Computed values

bare Ru(0001) slab, reaction Si(OH)(OtBu)3 → Si(OtBu)3* + OH* (Si(OH)(OtBu)3 = tris(tert-butoxy)(hydroxy)silane), 1.01 nm² cell by RPBE//r2SCAN+rVV10 (remark: not checked against measurements) -> reaction energy to the adsorbed products relative to the separated reactants (annealed surface) 1.68 eV
reaction AlCpI2* → AlI2* + (Cp)* on Al-terminated Al3Ti(110) by rev-vdW-DF2 (remark: this method puts whole depositions too far uphill) -> energy change of the surface reaction, each species adsorbed on its own 0.13 eV
the reaction MoO2Cl2* + BH2* → MoO2Cl* + BH2Cl* on Mo(321) by rev-vdW-DF2 (remark: this method puts whole depositions too far uphill) -> energy change of the surface reaction, each species adsorbed on its own 0.88 eV
α-AlF3(01-12) with a single AlF3 ad-unit, ligand transfer F* + SiCl4 → Cl* + SiFCl3, which hands Cl to the added Al atom (originally bonded to 5 F; already with 2 Cl in place of as many F), 1.92 nm² cell by ωB97M-V//r2SCAN+rVV10 (remark: not checked against measurements; other bonds change too) -> E(adsorbed products) − E(separated reactants) -0.77 eV
a-SiO2 slab with 4.1 surface OH per nm², reaction [CHO2]* + HfCp(NMe2)3 → NMe2* + [CHO2]Hf(C5H5)(NMe2)2 (HfCp(NMe2)3 = (cyclopentadienyl)tris(dimethylamido)hafnium) at a full inhibitor layer of HCOOH (bound by HCOOH + OH* → CHO2* + H2O; 4.1 per nm²), less one molecule per cell,, 1.45 nm² cell by HSE06-D3(BJ)//r2SCAN+rVV10 (remark: not checked against measurements; one patch of a glass that a learned potential made; the separated products may be too high; the slab has a lower form) -> ΔE, separated reactants → separated products -0.71 eV
otherwise H-covered Si(001)-2×1 with rebonded SB steps, reaction SiCl2(g) → SiCl2* (addition to dangling bonds; the Si atom bridges the two sites) at the two atoms of the upper terrace's last dimer (bare Si and bare Si), 4.73 nm² cell by HSE06-D3(BJ)//r2SCAN+rVV10 with a CCSD(T) cluster correction (remark: not checked against measurements) -> reaction energy ΔE, separated reactants → product -2.56 eV
the reaction cyclo[CCH2CH2CHCHCHCH2CH]* + O* → cyclo[CCCH2CH2CHCHCHCH2]* + OH* on Rh(211) by r2SCAN+rVV10//rev-vdW-DF2 (remark: not checked against measurements; the slab's lower magnetic state isn't used) -> energy change of the surface reaction, each species adsorbed on its own -0.90 eV
SiCl4* → SiCl3* + Cl* on the Si-terminated C54-TiSi2(111) surface by r2SCAN+rVV10//rev-vdW-DF2 (remark: not checked against measurements) -> energy change of the surface reaction, each species adsorbed on its own -0.60 eV